Calculated properties

Compound & Symmetry & Theory & Result \\
\hline
orthorhombic ordered Zr3Mo1.5W0.5 & Amm2, orthorhombic & PET-MAD-S 1.6 (machine-learned potential) & incompressibility 93 GPa \\
monoclinic Zr5Ru & C2/m, monoclinic & hybrid DFT (HSE06) & theoretical band gap Eg 0.00 eV \\